[HSE06+D3(BJ)] O dangling bond (backed by two Hf) near the interface of amorphous HfO2 on monolayer WS2, 1.1 Å into the amorphous HfO2 from interface 2, total charge 0, reaction: O-H + H′2 → O-H′ + HH′ (remark: one path at one site in one model; not checked against measurements): initial state (IS) energy with the noninteracting neutral passivated defect and H2 gas molecule as the reference = 0.25 eV, transition-state energy relative to the isolated neutral passivated site and gas-phase H2 = 3.12 eV, final-state energy EFS measured from the neutral passivated site and gas-phase H2 at infinite separation = 0.25 eV
[RPBE] near-interface dangling-bond defect on a Si atom bonded to three O atoms, in SiO2 on the polar (0001)/(000-1) surfaces of 4H-SiC, 4.6 Å into the amorphous SiO2 from interface 1, the Si face, (0001), of 4H-SiC against SiO2, total charge 0, reaction: Si-H + H′2 → Si-H′ + HH′ (remark: one path at one site in one model; the same calculation in HSE06 missed its lab check): initial state (IS) energy with the noninteracting neutral passivated defect and H2 gas molecule as the reference = 0.19 eV, transition-state energy relative to the isolated neutral passivated site and gas-phase H2 = 3.00 eV, final-state energy EFS measured from the neutral passivated site and gas-phase H2 at infinite separation = 0.23 eV
[HISS] O dangling bond (backed by one Si) near the interface of SiO2 on Si0.75Ge0.25(001) strained to Si, 5.3 Å into the amorphous SiO2 from interface 1, total charge 0, reaction: O-H + H′2 → O-H′ + HH′ (remark: one path at one site in one model; the reactants have a lower arrangement; the same calculation in HSE06 missed its lab check): initial state (IS) energy with the noninteracting neutral passivated defect and H2 gas molecule as the reference = 0.13 eV
[RPBE] As DB with one Al, one Ga and one In back bond near the Al2O3/As-terminated In0.5Ga0.5As(001) interface, 1.0 Å into the In0.5Ga0.5As from interface 2, the lower As-terminated (001) face of In0.5Ga0.5As against Al2O3, total charge 0, reaction: As-H + H′2 → As-H′ + HH′ (remark: one path at one site in one model; an end point may not be fully relaxed; not checked against measurements): initial state (IS) energy with the noninteracting neutral passivated defect and H2 gas molecule as the reference = 0.63 eV, final-state energy EFS measured from the neutral passivated site and gas-phase H2 at infinite separation = 0.63 eV
[HSE06+D3(BJ)] O dangling bond (backed by two Hf) near the interface of amorphous HfO2 on monolayer WSe2, 1.5 Å into the amorphous HfO2 from interface 1, total charge 0, reaction: O-H + H′2 → O-H′ + HH′ (remark: one path at one site in one model; not checked against measurements): initial state (IS) energy with the noninteracting neutral passivated defect and H2 gas molecule as the reference = -0.18 eV, transition-state energy relative to the isolated neutral passivated site and gas-phase H2 = 1.80 eV, final-state energy EFS measured from the neutral passivated site and gas-phase H2 at infinite separation = -0.10 eV
[HISS] •Ga≡N3 defect near the interface of Si3N4 on polar-face GaN, 0.6 Å into the GaN from interface 1, the Ga face, (0001), of GaN against Si3N4, total charge 0, reaction: Ga-H + H′2 → Ga-H′ + HH′ (remark: one path at one site in one model; the H2 is bound to the site; not checked against measurements): initial state (IS) energy with the noninteracting neutral passivated defect and H2 gas molecule as the reference = 0.91 eV, transition-state energy relative to the isolated neutral passivated site and gas-phase H2 = 1.63 eV, final-state energy EFS measured from the neutral passivated site and gas-phase H2 at infinite separation = 1.53 eV
[HISS] Ga dangling bond with two As and one O back-bond near the Al2O3/Ga-terminated GaAs(001) interface, 0.8 Å into the GaAs from interface 1, the upper cation-terminated (001) face of GaAs against Al2O3, total charge 0, reaction: Ga-H + H′2 → Ga-H′ + HH′ (remark: one path at one site in one model; the start was held apart, and is no minimum; not checked against measurements): initial state (IS) energy with the noninteracting neutral passivated defect and H2 gas molecule as the reference = 1.67 eV
[DFT-HSE06] an N dangling bond (backed by two Si) near the interface of Si4O5N2 on Si(001), 4.6 Å into the amorphous Si4O5N2 from interface 2, total charge 0, reaction: N-H + H′2 → N-H′ + HH′ (remark: one path at one site in one model; the reactants have a lower arrangement; not checked against measurements): initial state (IS) energy with the noninteracting neutral passivated defect and H2 gas molecule as the reference = 0.13 eV
[HISS] Si dangling bond with two N and one O back bonds near the Si(001)/Si2N2O interface, 3.4 Å into the amorphous Si2N2O from interface 2, total charge 0, reaction: Si-H + H′2 → Si-H′ + HH′ (remark: one path at one site in one model; not checked against measurements): initial state (IS) energy with the noninteracting neutral passivated defect and H2 gas molecule as the reference = 0.30 eV, transition-state energy relative to the isolated neutral passivated site and gas-phase H2 = 2.92 eV, final-state energy EFS measured from the neutral passivated site and gas-phase H2 at infinite separation = 0.30 eV
[r2SCAN+rVV10] Si dangling orbital (•Si≡Ge2Si) in the near-interface region of HfO2/SiO2 on (001)-oriented Si0.75Ge0.25 strained to the Si lattice, 0.6 Å into the Si0.75Ge0.25 from interface 4, the lower (001) face of Si0.75Ge0.25 against SiO2, total charge 0, reaction: Si-H + H′2 → Si-H′ + HH′ (remark: one path at one site in one model; the same calculation in HSE06 missed its lab check): initial state (IS) energy with the noninteracting neutral passivated defect and H2 gas molecule as the reference = 0.21 eV, transition-state energy relative to the isolated neutral passivated site and gas-phase H2 = 2.92 eV, final-state energy EFS measured from the neutral passivated site and gas-phase H2 at infinite separation = 0.21 eV
[HISS] SiO2/Si(001), Si dangling bond (backed by three Si, a model of the Pb1 centre) near the interface, 0.6 Å into the Si from interface 2, total charge 0, reaction: Si-H + H′2 → Si-H′ + HH′ (remark: one path at one site in one model; the same calculation in HSE06 missed its lab check): initial state (IS) energy with the noninteracting neutral passivated defect and H2 gas molecule as the reference = 0.35 eV, transition-state energy relative to the isolated neutral passivated site and gas-phase H2 = 3.08 eV, final-state energy EFS measured from the neutral passivated site and gas-phase H2 at infinite separation = 0.17 eV
[DFT-HSE06] threefold-coordinated Ge atom bonded to two Ge and one O, close to the GeO2/Ge(001) interface, 0.9 Å into the Ge from interface 1, total charge 0, reaction: Ge-H + H′2 → Ge-H′ + HH′ (remark: one path at one site in one model; an end point may not be fully relaxed; not checked against measurements): initial state (IS) energy with the noninteracting neutral passivated defect and H2 gas molecule as the reference = 0.44 eV, final-state energy EFS measured from the neutral passivated site and gas-phase H2 at infinite separation = 0.25 eV
[r2SCAN+rVV10] Si dangling bond with three Si back-bonds in the near-interface region of Si(001) covered by Al2O3, 0.9 Å into the Si from interface 1, the upper (001) face of Si against Al2O3, total charge 0, reaction: Si-H + H′2 → Si-H′ + HH′ (remark: one path at one site in one model; the same calculation in HSE06 missed its lab check): initial state (IS) energy with the noninteracting neutral passivated defect and H2 gas molecule as the reference = 0.20 eV, final-state energy EFS measured from the neutral passivated site and gas-phase H2 at infinite separation = 0.20 eV
[DFT-r2SCAN] Al dangling bond bonded to three N, close to the interface of Si3N4 on polar Al0.25Ga0.75N faces, 0.7 Å into the Al0.25Ga0.75N from interface 1, the metal face, (0001), of Al0.25Ga0.75N against Si3N4, total charge 0, reaction: Al-H + H′2 → Al-H′ + HH′ (remark: one path at one site in one model; not checked against measurements): initial state (IS) energy with the noninteracting neutral passivated defect and H2 gas molecule as the reference = 0.79 eV, final-state energy EFS measured from the neutral passivated site and gas-phase H2 at infinite separation = 0.79 eV
[DFT-r2SCAN] near-interface N-Si2 dangling bond in the Si3N4/Si(001) system, 1.6 Å into the amorphous Si3N4 from interface 1, total charge 0, reaction: N-H + H′2 → N-H′ + HH′ (remark: one path at one site in one model; not checked against measurements): initial state (IS) energy with the noninteracting neutral passivated defect and H2 gas molecule as the reference = 0.60 eV, final-state energy EFS measured from the neutral passivated site and gas-phase H2 at infinite separation = 0.60 eV
[RPBE] N DB with three Ga back bonds near the Al2O3/(0001) GaN interface, 1.1 Å into the GaN from interface 2, the N face, (000-1), of GaN against Al2O3, total charge 0, reaction: N-H + H′2 → N-H′ + HH′ (remark: one path at one site in one model; not checked against measurements): initial state (IS) energy with the noninteracting neutral passivated defect and H2 gas molecule as the reference = 1.89 eV, transition-state energy relative to the isolated neutral passivated site and gas-phase H2 = 3.57 eV, final-state energy EFS measured from the neutral passivated site and gas-phase H2 at infinite separation = 1.88 eV